First-principles data

Compound, System, Method, Remark, Result
"silicon-doped γ-InSe, R3m, with Si substituting for 3.12% of the In atoms (5.3×10²⁰ /cm³)", "no SOC, bulk layered, periodic neutral dopants at the undoped r2SCAN+rVV10 lattice constants, 3m site beside 3 Se and 1 In, upper half of the layer in z", r2SCAN on r2SCAN+rVV10 geometries, not checked against measurements, computed band gap of the undoped host 0.809 eV
Al(CH3)3* → Al(CH3)2* + CH3* on Al-terminated θ-CuAl2(001) with 6.8 preadsorbed I atoms per nm², 1.46 nm² of surface per periodic cell, harmonic transition-state theory on RPBE//rev-vdW-DF2, "the surface itself rearranges; the layer rearranges into a higher form than its reference, and a lower one may exist; only an estimate, as no saddle converged; the reactant is unbound in this method, so this means little", log10 of the forward rate constant in s⁻¹ (200 °C) -3.0; log10 of the forward rate constant in s⁻¹ (300 °C) -0.7; log10 of the forward rate constant in s⁻¹ (400 °C) 1.0
N(CH3)2 adsorbed on Al/Rh-terminated RhAl(110) precovered with 5.9 P per nm², 1.01 nm² cell, rev-vdW-DF2, this method missed its lab check on clean surfaces; the surface itself rearranges, "formation energy (against CH4(g), NH3(g) and H2(g)) 1.21 eV; change in adsorption energy from the clean surface (positive if weaker) -0.14 eV"
(100)-oriented Si0.5Ge0.5 in the 2×1 dimer reconstruction with one chemisorbed Cl at every dimer atom, "surface Cl atom (bonded to Si and Ge; 0.8 Å below the adsorbate-free surface's top heavy atom) beside intact adsorbed O2, coverage 0.82 × 10¹⁴ cm⁻²", r2SCAN+rVV10, "one random arrangement of the alloy; at best metastable, as a reacted form is lower; a bond of the surface opens", bond length Cl-Si 2.19 Å; bond length Cl-Ge 2.58 Å
amorphous SiO2 slab bearing 4.1 OH per square nanometer of surface, "band of the bend of OH bonded to Si (mixed with the Si-O stretch of OH bonded to Si; motion of the slab's own bonds; the 2nd highest in wavenumber of 3 such; one mode per cell) at the reacting site before the step O-H* + (O)2Hf(C5H5)(NMe2)* → (O)3Hf(C5H5)* + HNMe2 (earlier: HfCp(NMe2)3 binds at O-H and loses NMe2 as HNMe2, then the grafted group loses NMe2 as HNMe2 to another O-H), cell covering 1.5 square nanometres", rev-vdW-DF2, "not checked against measurements; one small patch, and a learned potential made the glass", "infrared intensity (per cell, field normal to the surface) 2.6 km/mol"
yttrium aluminum garnet (Y3Al5O12), Li_i defect, HSE06 hybrid DFT, -, "distance from the Li atom to its nearest neighbour, O (charge +1) 1.80 Å; distance from the Li atom to its nearest neighbour, O (charge 0) 1.80 Å"
amorphous InGaZnO_x (In/Ga/Zn molar ratio 3/2/1), "In atom (neighbours O at 2.03, 2.07, 2.20 and 2.21 Å; H at 1.86 Å; nearest metal Ga at 3.10 Å; 1.86 Å from the defect) at interstitial H (charge -1; as H on metal; nearest metals In at 1.9 Å, In at 2.2 Å, In at 2.7 Å, In at 2.8 Å and Ga at 2.9 Å)", LAK ΔSCF on r2SCAN geometries, "not checked against measurements; a learned potential made the glass; usually not the lowest form at this charge; without the cell's charged background, about 0.2 eV higher per unit of positive charge", core-level In 3d binding-energy shift (relative to its element's mean in the defect-free film) -0.17 eV
hydroxyl-terminated monoclinic HfO2(-111) with 2.3 terminal and 2.3 bridged OH per nm², "band of the Hf-O stretch of O bonded to Hf and Si (mixed with the bend of SiH bonded to Hf and two O; the lower in wavenumber of 2 such; one mode per cell) at the reacting site after the step O-H* + SiH3(NSi2H6) → O-SiH3* + disilazane, cell covering 1.3 square nanometres", GGA-PBEsol, "not checked against measurements; the product may have lower forms; less sure, as it couples to atoms that were held", "infrared intensity (per cell, field normal to the surface) 0.7 km/mol"